DFT results

At the rev-vdW-DF2//r2SCAN+rVV10 level, ZrCl4 adsorbed on a full inhibitor layer of (dimethylamino)trimethylsilane (bound by SiMe3(NMe2) + H* → SiC3H9* + C2H7N; 2.8 per nm²), less one molecule per cell, on amorphous SiO2 with 4.1 OH per nm² (1.45 nm² cell) (remark: not checked against measurements; one patch of a glass that a learned potential made; the slab has a lower form) shows a molecular adsorption energy (negative if bound) of -0.71 eV.
At the r2SCAN+rVV10 level, bis(2,4-dimethylpentadienyl)ruthenium adsorbed on a full inhibitor layer of acetic acid (bound by AcOH + NH2* → C2H3O2* + NH3; 4.3 per nm²) on amorphous Si3N4 with 4.3 NH2 and 4.3 NH per nm² (1.16 nm² cell) (remark: not checked against measurements; one patch of a glass that a learned potential made; the slab has a lower form) shows a molecular adsorption energy (negative if bound) of -0.81 eV.
According to optB88-vdW//r2SCAN+rVV10, MoCl5 adsorbed on a full inhibitor layer of ethanol (bound by EtOH → C2H5O* + ½ H2; 5.7 per nm²) on pristine Ru(0001) (cell footprint 1.57 nm²) (remark: not checked against measurements; it binds more strongly between the inhibitors; the adsorbed precursor is ionized, so this holds only at about one per cell) has a molecular adsorption energy (negative if bound) of -1.66 eV.
At the r2SCAN+rVV10 level, bis(ethylbenzene)molybdenum adsorbed on a full inhibitor layer of butylphosphonic acid (bound by BuPO3H2 → PC4H10O3* + ½ H2; 5.4 per nm²) on pristine W(110) (cell footprint 1.48 nm²) (remark: not checked against measurements) shows a molecular adsorption energy (negative if bound) of -0.64 eV.
According to rev-vdW-DF2//r2SCAN+rVV10, MoOCl4 adsorbed on TiN(111) surface with a full O monolayer at bulk-continuation N sites, one in three O present as O-H (cell footprint 0.93 nm²) (remark: not checked against measurements; includes a rearrangement of the surface) has a molecular adsorption energy (negative if bound) of -1.49 eV.
At the optB88-vdW//r2SCAN+rVV10 level, bis(ethylbenzene)molybdenum adsorbed on a full inhibitor layer of (dimethylamino)trimethylsilane (bound by SiMe3(NMe2) → SiC5H14N* + ½ H2; 2.0 per nm²) on pristine Mo(110) (cell footprint 1.54 nm²) (remark: not checked against measurements; a structure isn't fully relaxed) shows a molecular adsorption energy (negative if bound) of -0.94 eV.
At the HSE06-D3(BJ)//r2SCAN+rVV10 level, Mo(CO)6 adsorbed on a full inhibitor layer of acetic acid (bound by AcOH + OH* → C2H3O2* + H2O; 5.4 per nm²), less one molecule per cell, on amorphous Al$_{2}$O$_{3}$ with 7.2 OH/nm² (cell footprint 1.11 nm²) (remark: not checked against measurements; one patch of a glass that a learned potential made; the reference layer relaxed to a lower form; the slab has a lower form) shows a molecular adsorption energy (negative if bound) of -0.74 eV.
At the HSE06-D3(BJ)//r2SCAN+rVV10 level, bis(ethylcyclopentadienyl)ruthenium adsorbed on a full inhibitor layer of acetylacetone (enol) (bound by Hacac + OH* → C5H7O2* + H2O; 3.3 per nm²) on amorphous HfO$_{2}$ with 6.7 OH/nm² (cell footprint 1.19 nm²) (remark: not checked against measurements; crowded by its periodic images; one patch of a glass that a learned potential made) shows a molecular adsorption energy (negative if bound) of -0.86 eV.
According to r2SCAN+rVV10, SiH2I2 adsorbed on a full inhibitor layer of aniline (bound by aniline → C6H6N* + ½ H2; 5.4 per nm²) on pristine Cu(111) (cell footprint 1.48 nm²) (remark: not checked against measurements) has a molecular adsorption energy (negative if bound) of -0.30 eV.
According to optB88-vdW//r2SCAN+rVV10, MoCl5 adsorbed on a full inhibitor layer of butanethiol (bound by BuSH → C4H9S* + H*; 5.1 per nm²) on bare (001) face of TiSi$_{2}$ in the C54 structure (Strukturbericht notation) (cell footprint 1.57 nm²) (remark: not checked against measurements; the adsorbed precursor is ionized, so this holds only at about one per cell; the slab has a lower form) has a molecular adsorption energy (negative if bound) of -1.55 eV.
According to r2SCAN+rVV10, MoF6 adsorbed on OH-terminated wz-CoO(0001), 5.7 bridge-bonded OH per nm², a model for cobalt's native oxide (cell footprint 1.40 nm²) (remark: not checked against measurements; includes a rearrangement of the surface) has a molecular adsorption energy (negative if bound) of -3.13 eV.
At the optB88-vdW//r2SCAN+rVV10 level, (cyclopentadienyl)trimethoxohafnium adsorbed on amorphous Ta$_{2}$O$_{5}$ with 4.7 OH/nm² (cell footprint 1.27 nm²) (remark: not checked against measurements; includes a rearrangement of the surface; one patch of a glass that a learned potential made; the slab has a lower form) shows a molecular adsorption energy (negative if bound) of -2.19 eV.